Calculated properties

a-SiO2 (4.1 OH/nm²), reaction O-H* + Hf(NEtMe)4 → O-Hf(NEtMe)3* + HNEtMe (Hf(NEtMe)4 = tetrakis(ethylmethylamido)hafnium) at a full inhibitor layer of acetic acid (bound by AcOH + OH* → C2H3O2* + H2O; 3.4 per nm²), less one molecule per cell,, 1.45 nm² cell | HSE06-D3(BJ)//r²SCAN+rVV10 (remark: not checked against measurements; from a constrained structure, not a true saddle; one patch of a glass that a learned potential made; the slab has a lower form) | transition-state energy relative to the separated reactants -0.74 eV | activation energy from the adsorbed state 0.15 eV